Simulation summary

At the LAK on r²SCAN geometries level, As-site-doped AlAs (F-43m) with 6.8×10²⁰ Ge atoms per cm³ (3.12% of that sublattice) (periodic charge-neutral doping, pristine r2SCAN lattice constants, SOC not included) (remark: not checked against measurements) shows a mean energy of the minority-spin Ge p level in the valence band (above the valence band edge) of -0.350 eV, a bottom of the minority-spin Ge p level in the valence band (above the valence band edge) of -0.54 eV, a top of the minority-spin Ge p level in the valence band (above the valence band edge) of -0.15 eV, a filling of the minority-spin Ge p level in the valence band of 98 % and a share on Ge of the minority-spin Ge p level in the valence band of 28 %.